{"formula": "lanthanum sesquiselenide", "sg": "C2/m, #12", "xc": "MGGAC", "calculated energy band gap [eV]": 2.47, "observed": "La2Se3 (I-43d): band gap 2.3 eV"}
{"formula": "ordered HgS₀.₈Se₀.₂", "sg": "I4/mmm, #139", "xc": "r2SCAN", "calculated energy band gap [eV]": 0.00}
{"formula": "lanthanum oxyselenide", "sg": "P3̄m1, #164", "xc": "HSEsol", "calculated energy band gap [eV]": 3.25}
{"formula": "wurtzite beryllium sulphide", "case": "at p = 4 GPa", "xc": "HSE12s", "calculated energy band gap [eV]": 4.53, "observed": "BeS (F-43m) at ambient pressure: band gap 5.5 eV"}